Compound & Space group & Functional & Result \\
\hline
LiAlGeS4 & I-4 & r2SCAN meta-GGA & modulus of rigidity (G) 21 GPa; Young's modulus 52 GPa \\
Ge$_4$Ni$_7$ & Imm2 & r2SCAN meta-GGA & modulus of rigidity (G) 60 GPa; Young's modulus 163 GPa \\
Al$_2$Mg$_2$Se$_3$Te$_2$ & P$\bar{3}$m1 & r2SCAN meta-GGA & D$_{calc}$ 4.11 g/cm^3; E$_{compound}$ − E$_{competing}$ phases 9 meV/atom; cohesive energy per atom 3.58 eV/atom \\
HgO$_6$Pt$_3$ & Cmmm & r2SCAN meta-GGA & net magnetization 0.00 μ_B/atom \\
double perovskite Ba2YBiO6 & Fm-3m & r2SCAN meta-GGA & B$_0$ 128 GPa \\
FeIr$_3$ & P$\bar{6}$m2 & r2SCAN meta-GGA & net magnetization 0.00 μ_B/atom \\
Fe$_9$Ge$_2$Zn & P$\bar{3}$m1 & r2SCAN meta-GGA & computed band gap 0.00 eV \\
Al$_2$Se$_3$ & R$\bar{3}$c & r2SCAN meta-GGA & B$_0$ 83 GPa \\